According to N12, Ag2CdVTe4 (I-42m) (-1.5% uniaxial strain along [001]) has a net magnetic moment of 0.1 μB/atom.
At the PBEsol+SOC level, EuFCl (P4/nmm) shows a net magnetic moment of 2.3 μB/atom.